Simulation summary

At the r2SCAN level, CaCo₇Si₃ (space group I4/mmm) shows a G-modulus of 84 GPa and an E-modulus of 212 GPa.
According to r2SCAN, Cs₂CuPdI₅ (space group P4/mmm) has a G-modulus of 8 GPa and an E-modulus of 20 GPa.
According to r2SCAN, CaIn2O4 (space group P4122) has a G-modulus of 51 GPa and an E-modulus of 136 GPa.
At the r2SCAN level, Tl2S (space group P63/mmc) shows a G-modulus of 7 GPa and an E-modulus of 19 GPa.
According to r2SCAN+rVV10, NaZn3AlS5 (space group P212121) has a G-modulus of 31 GPa and an E-modulus of 81 GPa.
According to r2SCAN, Ta16Os16Ir16Zn15Al (space group I-43m) has a G-modulus of 110 GPa and an E-modulus of 292 GPa.
At the r2SCAN level, SrCa2SiO5 (space group P21/c) shows a G-modulus of 47 GPa and an E-modulus of 114 GPa.
According to r2SCAN, Mn₂Ga₃ (space group P4/m) has a G-modulus of 58 GPa and an E-modulus of 144 GPa.
At the r2SCAN level, VFeBi (space group F4̄3m) shows a G-modulus of 23 GPa and an E-modulus of 61 GPa.
According to r2SCAN, BaPt₃O₄ (space group Pm3̄n) has a G-modulus of 74 GPa and an E-modulus of 196 GPa.
According to r2SCAN+rVV10, CsSc₆Zr₃Te₁₂ (space group P6̄2m) has a G-modulus of 14 GPa and an E-modulus of 36 GPa.
According to r2SCAN, Au₇Cd (space group I4/mmm) has a G-modulus of 19 GPa and an E-modulus of 53 GPa.
At the r2SCAN level, MgAl₂O₄ (space group Pmma) shows a G-modulus of 120 GPa and an E-modulus of 298 GPa. As measured, MgAl2O4 (Fd-3m) has a shear modulus of 108 GPa. As measured, MgAl2O4 (spinel, Fd-3m) has a Young's modulus of 260 GPa (298 K).
At the r2SCAN level, Mg₄Ta₃Mo₆Ga₂C₆ (space group C2/m) shows a G-modulus of 61 GPa and an E-modulus of 161 GPa.
According to r2SCAN, MoO₃ (space group P2₁2₁2₁) has a G-modulus of 35 GPa and an E-modulus of 83 GPa.
According to r2SCAN+D4, Nb₂S (space group P4/nmm) has a G-modulus of 57 GPa and an E-modulus of 142 GPa.